Q: What does DFT (r2SCAN) give for Al$_{2}$Sc (P6$_{3}$/mmc)?
A: The volume is 18 Å³/atom.

Q: What does hybrid DFT (HSE06) give for TiO$_{4}$Se (P2$_{1}$/c)?
A: The electronic permittivity is 3.89, the lowest optical vibration at Γ is 57 cm⁻¹ and the highest vibration at Γ, with the longitudinal shift is 968 cm⁻¹.

Task: estimate the at 0 K, r²SCAN result for TiGa$_{2}$Sr$_{3}$O$_{8}$ (Pm).
Answer: largest clamped Pockels coefficient r 2.16 pm/V, largest clamped n³r over the permittivity along the field 0.82 pm/V and clamped n³r in the best direction 18.4 pm/V

Task: estimate the r²SCAN, of the electrons alone, at long wavelengths result for RbB$_{2}$F$_{7}$ (P1).
Answer: birefringence 0.016 and refractive index 1.327